β-magnesium silicide was studied in r²SCAN, where its specific heat at constant volume at 298 K equals 0.875 J/g·K.

Within r2SCAN+rVV10, CaLa2Te4 (P2/m) is found to have a specific heat at constant volume at 298 K of 0.206 J/g·K.

Within r2SCAN+U, K2FeF5 (potassium iron fluoride) (C2/m) is found to have a specific heat at constant volume at 298 K of 0.766 J/g·K.

AlBa2GeP (P21/m) was studied in r2SCAN+rVV10, where its specific heat at constant volume at 298 K equals 0.289 J/g·K.